Formula; System; Functional; Remark; Result
clean (0001) facet of Ru; "reaction HfCp(NMe2)3 → C11H22HfN3* + H* (by C-H scission; HfCp(NMe2)3 = (cyclopentadienyl)tris(dimethylamido)hafnium) at a full inhibitor layer of benzenethiol (bound by PhSH → C6H5S* + ½ H2; 1.9 per nm²), less one molecule per cell,, A = 1.57 nm² per cell"; r2SCAN+rVV10; "not checked against measurements; an unconfirmed saddle; the inhibitors move aside, over an unknown barrier"; "ETS − E(separated reactants) -1.77 eV; energy barrier with respect to the adsorbed state 0.43 eV; TS energy on the inhibited surface relative to that on the uninhibited surface, each at its best site 1.29 eV"
clean (100) surface of TiN; "reaction RuO4 → RuO3* + O* at a full inhibitor layer of diethyl sulfide (bound by Et2S → C2H5S* + C2H5*; 2.2 per nm²), A = 1.78 nm² per cell"; r2SCAN+rVV10; "an unconfirmed saddle; other bonds change too"; "Bader net atomic charge of the reacting Ti at the saddle point 2.04 e; Bader net atomic charge of the reacting Ru at the saddle point 1.48 e; Bader net atomic charge of the reacting O at the saddle point -1.02 e"
amorphous MoO3 slab with a surface OH density of 4.1 per nm², modeling the native oxide on molybdenum; "reaction O-[C3H9Si]* + Ru(EtCp)2 → O-Ru(EtCp)* + [C3H9Si]EtCp (Ru(EtCp)2 = bis(ethylcyclopentadienyl)ruthenium) at a full inhibitor layer of (dimethylamino)trimethylsilane (bound by SiMe3(NMe2) + H* → SiC3H9* + C2H7N; 2.7 per nm²), less one molecule per cell,, A = 1.46 nm² per cell"; HSE06-D3(BJ)//r2SCAN+rVV10; "not checked against measurements; a lower path may exist; a structure isn't fully relaxed; from a constrained structure, not a true saddle; its electronic state is in doubt; one patch of a glass that a learned potential made"; "ETS − E(separated reactants) 4.94 eV; energy barrier with respect to the adsorbed state 6.03 eV"
clean (111) facet of Cu; "reaction Ru(tmm)(CO)3 → Ru(tmm)(CO)2* + CO* (Ru(tmm)(CO)3 = tricarbonyl(trimethylenemethane)ruthenium) at a full inhibitor layer of benzenethiol (bound by PhSH → C6H5S* + ½ H2; 5.4 per nm²), A = 1.48 nm², P = 10 Pa"; transition-state theory on rev-vdW-DF2//r2SCAN+rVV10; "not checked against measurements; a surface atom is drawn up, over an unknown barrier; from a constrained structure, not a true saddle; with estimated vibrations"; "lg(k/s⁻¹) for the reaction starting from the adsorbed state, 250 °C -15.1; log10 of the reactive uptake coefficient at 250 °C -30.2"
clean (110) facet of W; "reaction [C6H13F3NSi]* + Hf(NMe2)4 → NMe2* + [C6H13F3NSi]Hf(NMe2)3* (Hf(NMe2)4 = tetrakis(dimethylamido)hafnium) at a full inhibitor layer of (dimethylamino)dimethyl(3,3,3-trifluoropropyl)silane (bound by SiMe2(C2H4CF3)(NMe2) → SiC6H13NF3* + CH3*; 1.3 per nm²), A = 1.48 nm², P = 10 Pa"; transition-state theory on optB88-vdW//r2SCAN+rVV10; "not checked against measurements; an unconfirmed saddle; other bonds change too; the reference layer relaxed to a lower form; with estimated vibrations"; "log10 of net reaction events per site per second at 150 °C, disregarding competing reactions -22.1; log10 of net reaction events per site per second at 250 °C, disregarding competing reactions -18.9; log10 of net reaction events per site per second at 350 °C, disregarding competing reactions -16.9"
O-WF5*-bearing amorphous HfO2 surface with 6.7 OH per nm², made by O-H* + WF6 → O-WF5* + HF; reaction WF5* + H2 → WHF4* + HF, A = 1.19 nm² per cell; HSE06-D3(BJ)//r2SCAN+rVV10; "not checked against measurements; one patch of a glass that a learned potential made; the precursor's own reaction is doubtful"; "energy barrier with respect to the adsorbed state 1.69 eV; ETS − E(separated reactants) 1.54 eV; reaction energy before product desorption, relative to the separated reactants 0.33 eV; overall energy change of reaction from isolated reactants to isolated products 0.64 eV; reaction energy for desorption of the gaseous product 0.31 eV"
clean (110) facet of Mo; "reaction C8H17S* → C8H17* + S* at a full inhibitor layer of 1-octanethiol (bound by OctSH → C8H17S* + ½ H2; 5.9 per nm²), A = 1.54 nm² per cell"; r2SCAN+rVV10; "this method missed its lab check on layers' densities and losses; the products may lie far above their lowest places"; E_rxn, adsorbed final state 0.24 eV
a-SiO2 (4.1 OH/nm²); "reaction O-H* + Mo(MeCp)(CO)2(NO) → O-Mo(CO)2(NO)* + MeCpH (Mo(MeCp)(CO)2(NO) = dicarbonyl(methylcyclopentadienyl)(nitrosyl)molybdenum) at a full inhibitor layer of acetic acid (bound by AcOH + OH* → C2H3O2* + H2O; 3.4 per nm²), A = 1.45 nm² per cell"; optB88-vdW//r2SCAN+rVV10; "not checked against measurements; one patch of a glass that a learned potential made; the slab has a lower form"; "ETS − E(separated reactants) 1.55 eV; energy barrier with respect to the adsorbed state 2.51 eV; TS energy on the inhibited surface relative to that on the uninhibited surface, each at its best site 1.13 eV; reaction energy before product desorption, relative to the separated reactants 0.08 eV; overall energy change of reaction from isolated reactants to isolated products 0.78 eV"
hydroxylated rutile SnO2(110), with 4.7 terminal OH and 4.7 bridging OH per nm²; reaction O-H* + MoCl5 → O-MoCl4* + HCl, A = 1.29 nm² per cell; r2SCAN+rVV10; "this method missed its lab check on barriers; includes a surface proton's move; other bonds change too; sensitive to the slab's thickness; the saddle may be that of another motion"; energy barrier with respect to the adsorbed state 0.84 eV